First-principles data

first transition state for cleavage of the Al–P bond in the AlP cluster model Al(OH)₂(H₂O)-PH₂ by OH⁻ in aqueous solution, 3 further explicit waters, etchant at 1 mol/L, hydrolysis; at this point: Al-P breaks by B3LYP-D4/C-PCM -> Al–P distance to the leaving group 3.498 angstrom, imaginary frequency magnitude 90 cm⁻¹